DFT results

At the DFT (PBE) level, Ho6Sm2Ni5B12 (#12) shows a unit-cell edge length a of 27.12 Å, a b of 3.632 Å, a lattice parameter c of 7.241 Å and a lattice angle β of the conventional cell of 105.3 deg. At the MACE-MPA-0 (machine-learned potential) level, NbW3Si8 (#65) (-1% [010] uniaxial strain) shows an average volume per atom of 13.6 Å³ per atom. At the DFT-LDA level, SbPO5 (#15) shows a direction-averaged hole mass mh (harmonic mean) of 2.618 m₀. According to DFT (PBEsol), Rh2Al5 (P63/mmc) (+0.5% biaxial strain in the (10-10) plane) has an average volume per atom of 15.1 Å³ per atom. At the MACE-MPA-0 (machine-learned potential) level, monoclinic HfO2 shows a heat of formation of -3.73 eV atom⁻¹. When HfO2 (P21/c) is measured, the formation enthalpy is -1144.7 kJ/mol (monoclinic, 298 K). According to DFT (PBE), Lu3Ni2Sn2 (#57) has a total magnetic moment per atom of 0.00 μB/atom. At the MACE-MPA-0 (machine-learned potential) level, bcc Ta shows a Voigt–Reuss–Hill shear modulus of 34.27 GPa, a modulus of elasticity (Hill average) of 97.33 GPa, an elastic stiffness coefficient c11 of 240.5 GPa, an elastic stiffness coefficient c12 of 183.9 GPa, an elastic stiffness coefficient c44 of 38.95 GPa and a Poisson's ratio (Voigt–Reuss–Hill average) of 0.420. In experiments on Ta (Im-3m), the shear modulus is 70 GPa, the Young's modulus is 185 GPa (bcc, 293 K), the C11 is 267 GPa (single crystal, 300 K), the C12 is 157.4 GPa (single crystal, 300 K, adiabatic), the C44 is 81.8 GPa (single crystal, 298 K) and the Poisson's ratio is 0.35 (annealed). According to DFT (PBE), ordered Mg0.25Cd0.25Zn0.5O (#6) (biaxial ε∥ = +1%, (100) plane) has a unit-cell edge length a of 4.661 Å, a b of 3.378 Å, a lattice parameter c of 6.814 Å, a density ρ of 5.131 g cm⁻³, a mean nearest-neighbour distance of 2.027 Å and a minimum distance from Zn to its nearest neighbors of 2.002 Å. According to DFT (PBEsol), ordered Mg0.5Cd0.5Te (#156) (biaxial ε∥ = -0.75%, (0001) plane) has an average volume per atom of 33.5 Å³ per atom. At the PET-OMat-S+D3(BJ) (machine-learned potential) level, ZnTiO3 (#33) (+3% (001) biaxial strain, out-of-plane dimension fixed) (remark: without LO-TO splitting) shows a highest Γ-point phonon frequency of 751 cm⁻¹. According to DFT (PBEsol), CaMg2Bi2 (#164) (-1% [1-100] uniaxial strain) has an average transverse strain of 0.275 %. At the PW91 level, RhNi2AgAl4 (#123) shows a density of states within about 0.2 eV of the Fermi energy of 0.425 states/eV per atom.